r²SCAN+rVV10 run on fully strained (unrelaxed in-plane) epitaxial Mg layer on Ti(0001) (remark: this method missed its lab check on wetting; the slab's magnetism may be an artefact) finished: differential formation energy per atom of monolayer 1, unstrained bulk metal reference (wetting if negative) = -0.32 eV, energy cost per atom of growing monolayer 2 from strain-free bulk metal = -0.02 eV, energy cost per atom of growing monolayer 3 from strain-free bulk metal = 0.05 eV, excess surface energy of the monolayer-covered substrate over the bare substrate, bulk-metal reference = -0.69 J/m2, monolayer binding energy per adatom, relative to atoms in vacuum, for the first ML (> 0 if bound) = 2.14 eV, ΔE_bury per atom (first ML beneath one substrate layer) = 0.81 eV